First-principles data

compound  case  theory  remark  core-level Ru 3d5/2 binding-energy shift (relative to the substrate's own line) [eV]
bare RuAl(110)  surface Ru atom (bonded to 6 Al and 4 Ru, and to N and Sn of the adsorbate; 0.2 Å above the adsorbate-free surface's top heavy atom; one of 2 alike) beside intact adsorbed Sn(NMe2)4, coverage 1.00 per nm²  PBEsol ΔSCF on r2SCAN+rVV10 geometries  its lab check passed, but had no case like this; partly dissociated, with a bond stretched by over 18%; at best metastable, as a reacted form is lower  0.43